A Ga atom (bonded to 5 O; 3.41 Å from the defect) at interstitial H (charge -1; as a hydroxyl; nearest metals Ga at 2.4 Å, Ga at 2.5 Å, Ga at 2.6 Å, Ga at 2.6 Å and Ga at 2.9 Å) in Ga2O3 (amorphous) was studied in r2SCAN (remark: not checked against measurements; a learned potential made the glass; metals trap two of the electrons; includes a lasting rearrangement of the glass; without the cell's charged background, about 0.2 eV higher per unit of positive charge; with the core hole its sign may differ), where its initial-state Ga 1s binding-energy shift (relative to its element's mean in the defect-free film) equals 0.18 eV and its initial-state Ga 1s binding-energy shift (relative to the same atom without the defect) equals 0.11 eV.

Within HSE06 ΔSCF on r²SCAN geometries, Na on Ca's site next to a vacancy of F in CaF2 (space group Fm-3m) (charge 0, atom: Ca with 7 F at 2.27 to 2.33 Å, 2.5 Å from the defect) (remark: such values missed their lab check, which had only other elements) is found to have a core-level Ca 2p binding-energy shift (relative to the perfect crystal) of 0.00 eV.